the reaction CH3C(C)CCCH3* → 2 CH3CC* on Ru(10-11) / rev-vdW-DF2 / C-C distance in the transition state (breaking bond): 2.07 Å / magnitude of the transition state's imaginary frequency (rigid slab): 159 cm-1 / net Bader charge on the adsorbate in the transition state: -1.12 e / zero-point correction to the forward barrier: -0.07 eV
CHCN(a) → CH(a) + CN(a) on the molybdenum (110) surface / rev-vdW-DF2 / C-C distance in the transition state (breaking bond): 1.97 Å / magnitude of the transition state's imaginary frequency (rigid slab): 343 cm-1 / net Bader charge on the adsorbate in the transition state: -1.93 e / zero-point correction to the forward barrier: -0.05 eV
loss of a C atom from CH3CH2C(C)(O)CHCHC* to the Rh(211) surface, leaving CH3CH2C(O)CHCHC* + C* / rev-vdW-DF2 / C-C distance in the transition state (breaking bond): 2.08 Å / magnitude of the transition state's imaginary frequency (rigid slab): 403 cm-1 / net Bader charge on the adsorbate in the transition state: -1.08 e / zero-point correction to the forward barrier: -0.08 eV
chain-C6(ad) → CCCCC(ad) + C(ad) on iridium (111), chain-C6: a chain of bare carbon atoms / rev-vdW-DF2 / C-C distance in the transition state (breaking bond): 1.95 Å / magnitude of the transition state's imaginary frequency (rigid slab): 423 cm-1 / net Bader charge on the adsorbate in the transition state: -1.07 e / zero-point correction to the forward barrier: -0.08 eV